Within r²SCAN+rVV10, the Ta(110) (Im-3m)/LaAlO3(10-14) (R-3c) interface (remark: this method failed a lab check: work of separation) is found to have a work of interfacial separation of 2.24 J/m2.
Within r²SCAN+rVV10, a Pd(111)/MgO(001) stack (remark: this method failed a lab check: a work of adhesion's change between two substrates) is found to have a work of separation (WoS) of 1.03 J/m2, a min(W_sep, 2γ_metal) of 1.03 J/m2 and a Young's contact angle of 117 degrees. When Pd on MgO is measured, the work of adhesion is 1.34 J/m² ((100) face, solid metal particles, ultrahigh vacuum, GISAXS particle shape).
the CaMoO4(001) (I41/a)/GeAsSe(001) (Pnna) interface was studied in r²SCAN+rVV10, where its work of interfacial separation equals 0.33 J/m2, its smallest cross-interface atomic separation equals 3.09 Å and its dipole potential step across the interface equals 0.21 eV.
Within r²SCAN+rVV10, the BaNb7O9(001) (P4/mmm)/IrO2(110) (P42/mnm) interface is found to have a work of interfacial separation of 2.52 J/m2, a smallest cross-interface atomic separation of 1.90 Å and a Φ(BaNb7O9) − Φ(IrO2) of -3.23 eV.